Q: What does LDA give for Bi4Sb4SeS5Te6 (Pm) (remark: doubtful: it includes the strain energy of another functional's geometry)?
A: The energy of mixing from Bi2Sb2S3Te3 and Bi2Sb2Se3Te3 in the R3m structure is 3.364 meV/atom.

Task: estimate the PBE+D3(BJ) result for Bi4Sb4Se5STe6 (Pm).
Answer: energy of mixing from Bi2Sb2S3Te3 and Bi2Sb2Se3Te3 in the R3m structure 3.101 meV/atom